Task: estimate the GGA-PBEsol result for tetragonal iron vanadate (FeVO4) (No. 119).
Answer: lattice constant a 5.759 Å and lattice constant c 8.181 Å